Calculated properties

compound	space group	case	theory	remark	result
CsK2Cu3C6	C2/m	-	MACE-MPA-0 (machine-learned potential)	-	average volume per atom 24.4 Å³/atom
SiGe3	P3m1	-	DFT (r2SCAN)	-	cell length a 3.956 Å; lattice parameter c 13.00 Å; mass density 4.636 g/cm³; average nearest-neighbor distance 2.420 Å; minimum distance from Si to its nearest neighbors 2.398 Å; longest Si–neighbour distance in the first coordination sphere 2.423 Å
Cd2LuPt	Cmcm, #63	-	AM05	doubtful: it includes the strain energy of another functional's geometry	enthalpy of formation -0.57 eV/atom
CuMoO4-III	P-1	+2% biaxial strain in the (001) plane	DFT (r2SCAN)	-	largest local magnetic moment (spin contribution) 0.668 μB; E_strain 4.829 meV atom⁻¹; average in-plane normal stress (+ tensile, − compressive) 3.579 GPa
Ir2Si2U	P4/nmm, #129	-	DFT (PBEsol)	not the ground state	reflectivity R(λ = 589 nm) 55.98 %; 589 nm refractive index 3.144; extinction coefficient k at 589 nm 3.376; 193 nm refractive index 2.214; extinction coefficient k at 193 nm 2.032
Hg4Se4TeZn	Imm2, #44	-1% biaxial strain in the (001) plane	Stillinger-Weber (force field)	-	average volume per atom 27.9 Å³/atom
AuCoNi8V2	P-4m2, #115	-	DFT (PBEsol)	-	enthalpy of formation -0.03 eV/atom
ScRu2BP	Cmcm	-	PBEsol+U+SOC	-	electronic density of states near the Fermi level (within about 0.2 eV) 0.472 states/eV per atom